Formula & Symmetry & Functional & Result \\
\hline
CsInH4 & F-43m & LDA & E$_{f}$ -0.2 eV per atom \\
Ca$_{2}$MgNBi & P4/mmm & LDA & compression modulus 70 GPa \\